First-principles data

* HCOOH(a) → CHOH(a) + O(a) on Ru(0001) precovered with 1.3 1,5-COD/nm², 1.59 nm² cell, cod: 1,5-cyclooctadiene: optB88-vdW//rev-vdW-DF2 (remark: the same calculation in rev-vdW-DF2 missed its lab check on clean surfaces' barriers; the clean surface's cell may differ in width) change in transition-state energy from the clean surface, with both energies relative to the gas 0.17 eV
* reaction SiH3N(CH3)2* → N(CH3)2* + SiH3* on Si-terminated tetragonal MoSi2(112) precovered with 3.6 (Cp) per nm², supercell area of 1.65 nm²: RPBE//rev-vdW-DF2 (remark: the layer rearranges into a higher form than its reference, and a lower one may exist; the search may have missed a lower arrangement of the layer; it binds differently on the clean surface; the clean surface's cell may differ in width) change in transition-state energy from the clean surface, with both energies relative to the gas 2.70 eV
* reaction Rh(CH<sub>2</sub>CHCH<sub>2</sub>)<sub>3</sub>* + O* → Rh(CH<sub>2</sub>CHCH<sub>2</sub>)<sub>2</sub>(CH<sub>2</sub>CHCH)* + OH* on Rh(211) precovered with 7.9 O per nm², supercell area of 1.78 nm²: rev-vdW-DF2 (remark: this method missed its lab check on clean surfaces' barriers; the barrier may be far too high, as the path may not begin at the reactant's lowest pose; the layer rearranges into a higher form than its reference, and a lower one may exist; it binds differently on the clean surface; the clean surface's cell may differ in width) change in transition-state energy from the clean surface, with both energies relative to the gas 3.30 eV
* reaction MoBr<sub>4</sub>* + Al* → MoBr<sub>3</sub>* + AlBr* on Mo(110) precovered with 14.3 Al per nm², supercell area of 1.12 nm²: rev-vdW-DF2 (remark: this method missed its lab check on clean surfaces' barriers; the clean surface was searched harder than the layer) change in transition-state energy from the clean surface, with both energies relative to the gas 3.14 eV
* loss of one H atom from adsorbed Ir(CH<sub>2</sub>CHCH<sub>2</sub>)(CO)<sub>3</sub> to the Ir(211) surface, leaving Ir(CH<sub>2</sub>CHCH)(CO)<sub>3</sub>* and H*, at a CH<sub>2</sub>CHCH<sub>2</sub> precoverage of 2.2 per nm², supercell area of 1.82 nm²: RPBE//rev-vdW-DF2 (remark: it binds differently on the clean surface) change in transition-state energy from the clean surface, with both energies relative to the gas 0.50 eV
* Al(CH<sub>3</sub>)<sub>3</sub>* → Al(CH<sub>3</sub>)<sub>2</sub>* + CH<sub>3</sub>* on PF<sub>3</sub>-precovered (3.0 nm⁻²) Al/Rh-terminated RhAl(110), supercell area of 1.01 nm²: optB88-vdW//rev-vdW-DF2 (remark: the same calculation in rev-vdW-DF2 missed its lab check on clean surfaces' barriers; the clean surface's value is doubtful) change in transition-state energy from the clean surface, with both energies relative to the gas 0.20 eV
* reaction Cu(dmap)2* → Cu(CH<sub>3</sub>N(CH<sub>3</sub>)CH<sub>2</sub>CH(CH<sub>2</sub>)O)(dmap)* + H* on Al-terminated θ-CuAl<sub>2</sub>(001) precovered with 2.7 CH<sub>3</sub>CH(CH<sub>2</sub>)CH<sub>3</sub> per nm², 1.83 nm² cell, dmap: 1-dimethylamino-2-propoxide: optB88-vdW//rev-vdW-DF2 (remark: the same calculation in rev-vdW-DF2 missed its lab check on clean surfaces' barriers; the surface itself rearranges; the layer rearranges into a higher form than its reference, and a lower one may exist; the search may have missed a lower arrangement of the layer; it binds differently on the clean surface) change in transition-state energy from the clean surface, with both energies relative to the gas 0.45 eV
* reaction Si2H6* → 2 SiH3* on Si-terminated PtSi(011) (axes b < a < c) precovered with 17.7 Pt per nm², supercell area of 1.58 nm²: optB88-vdW//rev-vdW-DF2 (remark: the same calculation in rev-vdW-DF2 missed its lab check on clean surfaces' barriers; only an estimate, as no saddle converged; a reactant or product has no intact minimum; it binds differently on the clean surface) change in transition-state energy from the clean surface, with both energies relative to the gas -0.46 eV
* the reaction SiH3CH3* → CH3* + SiH3* on Si-terminated NbSi2(10-12) precovered with 9.1 Cl per nm², 1.53 nm² cell: RPBE//rev-vdW-DF2 (remark: the layer has a lower arrangement that the search missed; the surface itself rearranges; the layer rearranges into a lower form than its reference; the search may have missed a lower arrangement of the layer; may include a further rebuilding of the surface; the clean surface was searched harder than the layer; only an estimate, as no saddle converged; it binds differently on the clean surface) change in transition-state energy from the clean surface, with both energies relative to the gas 1.05 eV
* formation of SiH<sub>2</sub>I* and I* from SiH<sub>2</sub>I<sub>2</sub>* on the Co/Si-terminated CoSi(100) slab at an initial coverage of 13.7 Si* per nm², supercell area of 1.17 nm²: RPBE//rev-vdW-DF2 (remark: it binds differently on the clean surface) change in transition-state energy from the clean surface, with both energies relative to the gas 1.90 eV
* dissociation of adsorbed Al(CH<sub>3</sub>)<sub>2</sub>Cl into Al(CH<sub>3</sub>)<sub>2</sub>* and Cl* on Al-terminated Al<sub>3</sub>Ti(110) bearing 3.6 N(CH<sub>3</sub>)<sub>2</sub> per nm², supercell area of 1.4 nm²: rev-vdW-DF2 (remark: this method missed its lab check on clean surfaces' barriers; the layer rearranges into a higher form than its reference, and a lower one may exist; it binds differently on the clean surface; the clean surface's value is doubtful) change in transition-state energy from the clean surface, with both energies relative to the gas 0.93 eV
* the reaction Ni(Me-amd)2* → Ni(Me-amd)* + Me-amd* on Al/Ni-terminated NiAl(110) precovered with 21.9 Ni per nm², 1.64 nm² cell, Me-amd: N,N'-dimethylacetamidinate: RPBE//rev-vdW-DF2 (remark: may include the slab's own magnetism; DFT didn't follow the whole path; it binds differently on the clean surface) change in transition-state energy from the clean surface, with both energies relative to the gas -1.25 eV
* reaction Ni(iPr-dad)2* → Ni(CH3CH(CH3)NCHCHNC(CH3)CH3)(iPr-dad)* + H* on Ni/Si-terminated NiSi(111) precovered with 7.8 Ni per nm², 1.54 nm² cell, iPr-dad: 1,4-diisopropyl-1,4-diazabutadiene: rev-vdW-DF2 (remark: this method missed its lab check on clean surfaces' barriers; the barrier may be too high, as the path starts above the reactants' lowest state; it binds differently on the clean surface) change in transition-state energy from the clean surface, with both energies relative to the gas -0.49 eV